First-principles data

Task: estimate the r2SCAN result for an In atom (neighbours O at 2.08, 2.11, 2.21, 2.25, 2.42 and 2.46 Å; nearest metal Ga at 3.18 Å; 5.35 Å from the defect) at an O vacancy (charge +1; the missing O was bonded to 2 In, 1 Ga and 1 Zn; nearest metals Zn at 1.8 Å, In at 2.0 Å, Ga at 2.1 Å, In at 3.1 Å and Ga at 3.6 Å) in a-InGaZnO4 obtained at a quenching rate of 3 K ps⁻¹ (remark: not checked against measurements; a learned potential made the glass; it may ionize in a larger cell; this method's Ga and In couplings were 30 to 70% too small in two measured radicals; the isotropic part lacks core polarization; this form is never the stable one in HSE06).
Answer: isotropic hyperfine constant A_iso of ¹¹⁵In 114 MHz, principal ¹¹⁵In hyperfine coupling constant of least magnitude 112 MHz, ¹¹⁵In hyperfine interaction along the principal axis of second-strongest coupling 113 MHz and largest-magnitude eigenvalue of the In-115 hyperfine matrix 117 MHz